Calculations on Co at a substitutional site (CoSi) in diamond cubic Si (neutral, 1 unpaired electron) with r2SCAN meta-GGA (remark: rough, as its electronic state depends on the k-points) yield a distance from Co to Si (the 3 nearest Si) of 2.25 Å, a stretching force constant between Co and Si (the 3 nearest Si) of 7.5 eV/Å², a distance from Co to Si (the 4th nearest Si) of 2.25 Å and a stretching force constant between Co and Si (the 4th nearest Si) of 8.0 eV/Å².